Calculated properties

| Crystal | Space group | Case | Theory | Remark | Result |
|---|---|---|---|---|---|
| Sc3Pt2Mg | P4/mmm | - | r2SCAN | - | D(E) averaged from about 0.2 eV below to about 0.2 eV above EF 0.590 states/eV per atom; direction-averaged Drude plasma frequency 4.798 eV; ħω_p,ab 5.439 eV; ħω_p,c 3.149 eV; (ρλ)_avg over directions 12.35 10⁻¹⁶ Ω m²; resistivity–mean free path product in the basal plane 9.941 10⁻¹⁶ Ω m² |
| Nb4N5 | I4/m | - | r2SCAN+SOC | - | D(E) averaged from about 0.2 eV below to about 0.2 eV above EF 0.203 states/eV per atom |
| YScCTe | P63mc | - | LDA | - | D(E) averaged from about 0.2 eV below to about 0.2 eV above EF 0.280 states/eV per atom |
| TaSi4C5 | P3m1 | - | r2SCAN+SOC | - | D(E) averaged from about 0.2 eV below to about 0.2 eV above EF 0.241 states/eV per atom |
| Ba2Cd3Ag | R-3m | on the lattice of Ba2Mg3Ag | r2SCAN | - | D(E) averaged from about 0.2 eV below to about 0.2 eV above EF 0.838 states/eV per atom; direction-averaged Drude plasma frequency 4.036 eV; ħω_p,ab 4.201 eV; ħω_p,c 3.685 eV; (ρλ)_avg over directions 14.76 10⁻¹⁶ Ω m²; resistivity–mean free path product in the basal plane 13.38 10⁻¹⁶ Ω m² |
| LuAuSi | P63/mmc | - | TM | doubtful | D(E) averaged from about 0.2 eV below to about 0.2 eV above EF 0.337 states/eV per atom |
| MoRh2 | Cmcm | on the lattice of MoPd2 | vdW-DF3-opt1 | - | D(E) averaged from about 0.2 eV below to about 0.2 eV above EF 0.995 states/eV per atom |
| TaNbSi3C5 | P3m1 | at 4.5 GPa | HISS+SOC | doubtful: the average over energy may be far from the value at the Fermi level itself, and can even change the other way | D(E) averaged from about 0.2 eV below to about 0.2 eV above EF 0.235 states/eV per atom |
| CaPdAl6 | P4/mmm | -0.8% biaxial strain in the (001) plane | r2SCAN | - | D(E) averaged from about 0.2 eV below to about 0.2 eV above EF 0.276 states/eV per atom; total energy per atom referenced to zero strain 0.520 meV/atom; mean in-plane stress σ∥ (positive = tensile) -0.750 GPa |
| ScPdZnSn | F-43m | - | r2SCAN | - | D(E) averaged from about 0.2 eV below to about 0.2 eV above EF 0.410 states/eV per atom; Fermi-surface average of vF 6.749 10⁵ m/s; direction-averaged Drude plasma frequency 5.501 eV; (ρλ)_avg over directions 12.20 10⁻¹⁶ Ω m² |
| ZnGe | C2/m | - | PBEsol | - | D(E) averaged from about 0.2 eV below to about 0.2 eV above EF 0.212 states/eV per atom; Fermi-surface average of vF 9.604 10⁵ m/s; direction-averaged Drude plasma frequency 5.818 eV; (ρλ)_avg over directions 16.42 10⁻¹⁶ Ω m² |
| ScNiC2 | Amm2 | - | revTPSS | - | D(E) averaged from about 0.2 eV below to about 0.2 eV above EF 0.348 states/eV per atom; Fermi-surface average of vF 3.113 10⁵ m/s |
| ScSi2 | P6/mmm | - | r2SCAN | - | D(E) averaged from about 0.2 eV below to about 0.2 eV above EF 0.593 states/eV per atom; Fermi-surface average of vF 6.188 10⁵ m/s |
| MoZn3 | Pmm2 | on the lattice of MoPd3 | HSE06 | - | D(E) averaged from about 0.2 eV below to about 0.2 eV above EF 0.263 states/eV per atom; Fermi-surface average of vF 4.663 10⁵ m/s |
| Zr6PtAl2 | P-62m | - | PBEsol | - | D(E) averaged from about 0.2 eV below to about 0.2 eV above EF 1.099 states/eV per atom; isotropic shear modulus μ (Hill approximation) 51.70 GPa; modulus of elasticity (Hill average) 134.9 GPa; C11 189.8 GPa; C12 87.26 GPa; C13 78.00 GPa |
| YTi2N3 | P-3m1 | on the lattice of YHf2N3 | HSE06 | - | D(E) averaged from about 0.2 eV below to about 0.2 eV above EF 0.315 states/eV per atom |
| Pd5ZnAs | P4/mmm | - | LDA | - | D(E) averaged from about 0.2 eV below to about 0.2 eV above EF 0.403 states/eV per atom |
| MoCu2Au2 | P-3m1 | - | OFR2 | - | D(E) averaged from about 0.2 eV below to about 0.2 eV above EF 0.525 states/eV per atom |
| TiZrCu | I4mm | - | PBEsol | - | D(E) averaged from about 0.2 eV below to about 0.2 eV above EF 0.643 states/eV per atom; Fermi-surface average of vF 3.394 10⁵ m/s; direction-averaged Drude plasma frequency 3.646 eV; ħω_p,ab 3.768 eV; ħω_p,c 3.389 eV; (ρλ)_avg over directions 15.32 10⁻¹⁶ Ω m² |
| Ga2AlNSb2 | I-4m2 | - | OFR2 | - | D(E) averaged from about 0.2 eV below to about 0.2 eV above EF 0.361 states/eV per atom |
| YHfPt4Ge2 | P-6m2 | - | BEEF-vdW | - | D(E) averaged from about 0.2 eV below to about 0.2 eV above EF 0.243 states/eV per atom |
| VTiGe | P-62m | - | PBEsol | - | D(E) averaged from about 0.2 eV below to about 0.2 eV above EF 0.842 states/eV per atom; isotropic shear modulus μ (Hill approximation) 65.90 GPa; modulus of elasticity (Hill average) 173.7 GPa; C11 243.5 GPa; C12 130.4 GPa; C13 116.6 GPa |
| TaWAl2 | Pm | - | PBEsol | - | D(E) averaged from about 0.2 eV below to about 0.2 eV above EF 0.395 states/eV per atom; Fermi-surface average of vF 5.294 10⁵ m/s; isotropic shear modulus μ (Hill approximation) 81.89 GPa; modulus of elasticity (Hill average) 213.7 GPa; direction-averaged Drude plasma frequency 4.632 eV; (ρλ)_avg over directions 13.79 10⁻¹⁶ Ω m² |
| IrAgCu2Al4 | P3m1 | - | LDA | - | D(E) averaged from about 0.2 eV below to about 0.2 eV above EF 0.234 states/eV per atom |